With HSE06, we obtain for CsKAs3 (space group Fmmm) a m_h* (harmonic average over directions) of 0.501 mₑ. With LDA, we obtain for Cu2CdGeS4 (copper cadmium germanium sulfide) (space group I-42m) a m_h* (harmonic average over directions) of 0.212 mₑ and a median of the optical transition energies of 4.016 eV. Calculations on Ba2SiTe4 (space group Ama2) with PBEsol yield a m_h* (harmonic average over directions) of 0.492 mₑ. Calculations on Cd2AgCu3Si2S4Te4 (space group C2) with PBEsol (remark: doubtful: the gap is so narrow that the bands may be inverted) yield a m_h* (harmonic average over directions) of 0.435 mₑ. Calculations on PbMgSSe (space group P-6m2) with SCAN+rVV10 yield a m_h* (harmonic average over directions) of 0.334 mₑ. With rVV10, we obtain for In2PbF4 (space group I4/mmm) a m_h* (harmonic average over directions) of 1.961 mₑ, a shear modulus (VRH average) of 14.72 GPa, a Hill-averaged Young's modulus of 37.66 GPa, a single-crystal elastic constant C11 of 50.64 GPa and a single-crystal elastic constant C12 of 31.42 GPa. Calculations on In2AlPAs2 (space group I-4m2) with PBEsol yield a m_h* (harmonic average over directions) of 0.110 mₑ, a shear modulus (VRH average) of 32.38 GPa, a Hill-averaged Young's modulus of 83.22 GPa, a single-crystal elastic constant C11 of 115.1 GPa and a single-crystal elastic constant C12 of 29.00 GPa. Calculations on Bi3YO4Se2 (space group Amm2) with r²SCAN+rVV10 yield a m_h* (harmonic average over directions) of 0.548 mₑ and a mixing energy relative to Bi2O2Se and Y2O2Se in the I4/mmm structure of 1.581 meV per atom. Calculations on In3Y3SeS5 (space group Cm) with r2SCAN (remark: doubtful: this method may have relaxed the cell to another structure than the given one) yield a m_h* (harmonic average over directions) of 0.614 mₑ, a shear modulus (VRH average) of 13.51 GPa, a Hill-averaged Young's modulus of 33.32 GPa and a mixing energy relative to YInSe2 and YInS2 in the R3m structure of -6.390 meV per atom. With HSE06, we obtain for BaPtO3 (space group C2/m) (remark: doubtful) a m_h* (harmonic average over directions) of 2.024 mₑ. With r²SCAN+D3(BJ), we obtain for Mg2Ga2S2Se3 (space group P-3m1) a m_h* (harmonic average over directions) of 0.567 mₑ. With PBEsol, we obtain for Ga2CaSr2P4 (space group P1) a m_h* (harmonic average over directions) of 0.299 mₑ and a mixing energy relative to Sr3Ga2P4 and Ca3Ga2P4 in the C2/c structure of 0.772 meV per atom. Calculations on GaB2P2Sb (space group P3m1) with LDA (remark: doubtful: the gap is so narrow that the bands may be inverted) yield a m_h* (harmonic average over directions) of 0.232 mₑ. With PBEsol, we obtain for TiZr3Si4O16 (space group C2) (remark: doubtful: it relaxed to a cell whose proportions differ from the given one's by over 8%) a m_h* (harmonic average over directions) of 1.488 mₑ and a mixing energy relative to ZrSiO4 and TiSiO4 in the I41/a structure of 12.57 meV per atom. With r2SCAN, we obtain for WSe3O12 (space group C2) (remark: doubtful) a m_h* (harmonic average over directions) of 2.140 mₑ. Calculations on TiMg2GeN4 (space group Pmn21) with AM05 yield a m_h* (harmonic average over directions) of 1.429 mₑ. Calculations on Cu4SrBa3O6 (space group P1) with PBEsol (remark: doubtful) yield a m_h* (harmonic average over directions) of 4.156 mₑ. Calculations on NaLiMn3Te4 (space group Cm) with SCAN yield a m_h* (harmonic average over directions) of 0.392 mₑ and a largest local spin magnetic moment μ_spin of 4.431 μB. With PBEsol, we obtain for Ba3NF3 (space group P21/m) a m_h* (harmonic average over directions) of 2.725 mₑ, a shear modulus (VRH average) of 20.73 GPa, a Hill-averaged Young's modulus of 54.18 GPa, a Poisson's ratio (Voigt–Reuss–Hill average) of 0.306 and a polycrystalline P-wave velocity of 3.792 km/s. With vdW-DF2, we obtain for SrSb2O6 (strontium metaantimonate) (space group C2/m) (remark: doubtful) a m_h* (harmonic average over directions) of 3.550 mₑ. Calculations on CuScSrSSe2 (space group Cmcm) with PBEsol yield a m_h* (harmonic average over directions) of 0.397 mₑ, a shear modulus (VRH average) of 39.08 GPa, a Hill-averaged Young's modulus of 97.41 GPa, a Poisson's ratio (Voigt–Reuss–Hill average) of 0.246 and a polycrystalline P-wave velocity of 4.756 km/s. Calculations on Ga2InP2Sb (space group Cm) with PBEsol+D3 yield a m_h* (harmonic average over directions) of 0.084 mₑ. With HISS+SOC, we obtain for PtCa2O4 (space group Pbam) (remark: doubtful) a m_h* (harmonic average over directions) of 1.834 mₑ. Calculations on BiVLu2O8 (space group I-4) with r2SCAN (remark: doubtful) yield a m_h* (harmonic average over directions) of 2.682 mₑ.